Task: estimate the r2SCAN result for cubic double perovskite Sr$_2$AlTaO$_6$ (+1% uniaxial strain along [110]).
Answer: volumetric mass density 6.685 g/cm3, average nearest-neighbor distance ⟨d$_{NN}$⟩ 2.089 Å, min. Sr–1NN distance 2.752 Å, distance from Sr to its farthest first-shell neighbor 2.784 Å and mean transverse strain ε$_{trans}$ -0.227 %

Q: What does HSE06 give for CsSiN [No. 129]?
A: The volumetric mass density is 2.765 g/cm3, the average nearest-neighbor distance ⟨d$_{NN}$⟩ is 2.115 Å, the unit-cell parameter a is 5.806 Å, the c-axis length is 6.234 Å and the avg. 1NN shell distance (Si site) is 1.578 Å.